B3LYP-D4/C-PCM with no outer waters gives [Hg(C₂HO₄)(H₂O)₅]⁺ dissolved in water (octahedral, singlet, ligand bound by 1 carboxyl O, protonated at carboxyl O; ligand, in any protonation state: oxalate) a highest normal-mode frequency (harmonic) of 3823 cm^-1.